{"compound": "tetragonal SrCu₂O₂", "space_group": "No. 141", "measured": "optical gap = 3.3 eV (tetragonal, direct, approximate)", "method": "an optimally tuned hybrid with spin-orbit coupling", "calculated E_gap [eV]": 3.70}
{"compound": "MnNi3Ga", "space_group": "Cmmm", "method": "r²SCAN", "calculated E_gap [eV]": 0.00}